According to r²SCAN, V2NiAl7 in I4/mmm has a G of 106 GPa and an E of 253 GPa.
At the r²SCAN level, Mn2HgPo4 in Fd-3m shows a largest atomic magnetic moment of 4.23 μB, a saturation magnetisation μ_0M_s of 0.41 T, a magnitude of the spin polarization at the Fermi level of 95 % and an E(lowest non-FM order) − E(FM) of 67 meV per magnetic atom.
At the r²SCAN level, ThU2O6 in Immm shows a mean atomic volume of 14 Å3/atom.
At the r²SCAN level, Li1 O4 Rh1 Ti1 in Ima2, No. 46 (non-spin-polarized) shows a formation energy of -2.3 eV per atom.
According to r²SCAN, Ag1 Mg5 in P6<sub>3</sub>/mmc, No. 194 has a mean atomic volume of 22 Å3/atom.
At the r2SCAN+rVV10 level, Ag1 N2 P1 in I-42d, No. 122 shows a density ρ of 6.33 g/cm³ and an E<sub>coh</sub> per atom of 4.30 eV per atom.
According to r²SCAN, F5 La1 O1 Pa1 in Amm2, No. 38 has a mean atomic volume of 13 Å3/atom.
At the r2SCAN+U level, K2MnPdF6 in P4/m shows a largest atomic magnetic moment of 4.12 μB, a saturation magnetisation μ_0M_s of 0.00 T and an E(lowest non-FM order) − E(FM) of -194 meV per magnetic atom.
According to r²SCAN, La5 N11 Re3 in P4/mmm, No. 123 has a calculated band gap of 0.0 eV.
At the r²SCAN level, Ag2 In1 Li2 in P4<sub>1</sub>2<sub>1</sub>2, No. 92 shows a magnetic moment of 0.0 μB/atom.
According to HSE06 with spin-orbit coupling, Cl2 Cs1 Tl1 in Fm-3m, No. 225 has an E<sub>g</sub>^dir − E<sub>g</sub> (HSE06+SOC) of 0.31 eV.
According to r2SCAN+U, with Eu³⁺ and U = 5 eV, Sr2EuSbO6 in Fm-3m (U: 5, valence: 3) has a position of the highest occupied 4f level (r2SCAN+U) of -2.7 eV and a position of the lowest unoccupied 4f level (r2SCAN+U) of 3.0 eV.
At the r²SCAN level, Au1 F5 Ti1 in C2, No. 5 shows a formation energy of -2.7 eV per atom.
At the r²SCAN level, ZrCo3BeB in P6/mmm shows a largest atomic magnetic moment of 0.62 μB, a saturation magnetisation μ_0M_s of 0.06 T, a magnitude of the spin polarization at the Fermi level of 15 % and an E(lowest non-FM order) − E(FM) of -4 meV per magnetic atom.
According to HSE, LaAsS in Pnma has a mean atomic volume of 24 Å3/atom.
At the r²SCAN level, Ga1 In1 Na3 Tl1 in Imm2, No. 44 shows a density ρ of 5.40 g/cm³, an E<sub>coh</sub> per atom of 1.92 eV per atom and a density of states at the Fermi level of 0.19 per eV per atom.